Simulation summary

With AM05, we obtain for Si6Ge5C [P31m] (remark: doubtful: it includes the strain energy of another functional's geometry) a mixing energy relative to SiC and SiGe in the P63mc structure of 104.7 meV atom⁻¹.